First-principles data

## GaCoLa<sub>2</sub>O<sub>6</sub> (R-3, rhombohedral)
r2SCAN+rVV10 results
enthalpy of formation: -2.84 eV/atom

## NbZn<sub>4</sub>Cd<sub>11</sub>Te<sub>16</sub> (Fmm2, orthorhombic)
r2SCAN+rVV10 results
enthalpy of formation: -0.44 eV/atom

## ScBiSe<sub>3</sub> (Pnma, orthorhombic)
r2SCANh results
enthalpy of formation: -1.21 eV/atom

## MnLaC (P4<sub>2</sub>/nnm, tetragonal)
r2SCAN+rVV10 results
enthalpy of formation: -0.18 eV/atom